When LiAg3TiSe2S2 [Cmm2] is calculated with PBEsol, the theoretical band gap is 1.34 eV.
When CsCl-type cobalt monosilicide (strained +2.25% in shear between [001] and [110]) is calculated with r²SCAN, the average nearest-neighbor distance ⟨d_NN⟩ is 2.367 angstrom, the shortest bond length from Co to its first coordination sphere is 2.367 angstrom and the longest center-to-vertex distance in the Co coordination polyhedron is 2.418 angstrom.
When CsRbPb2Cl6 [Pmn21] is calculated with rMS-RPBEl (remark: doubtful: it relaxed to a cell whose proportions differ from the given one's by over 8%), the E_f is -1.45 eV per atom.
We ran HSE06 on Sc5Nb2O12 [C2/m] ((100) biaxial strain, ε_∥ = -1.5%, ε_⊥ = 0) and found that its density of states N(E) averaged over approximately E_F ± 0.4 eV is 0.045 states/eV per atom, its strain energy is 6.570 meV per atom and its avg. in-plane stress (+ = tension) is -6.391 GPa.
When CaAl4 [I4/mmm] is calculated with MS1, the E_f is -0.23 eV per atom.
When WRu2Ir [P4/mmm] is calculated with LDA, the density of states N(E) averaged over approximately E_F ± 0.2 eV is 0.705 states/eV per atom and the average band velocity magnitude at E_F is 4.914 10⁵ m/s.
When Ca2AuAs [Fm-3m] is calculated with MACE-MPA-0 (machine-learned potential), the wavenumber of the lowest-lying optical phonon at the Brillouin zone centre (negative if imaginary) is 77.84 cm^-1.
When CsKBi2O4 [C2] is calculated with LDA, the mean atomic volume is 20.6 Å^3/atom.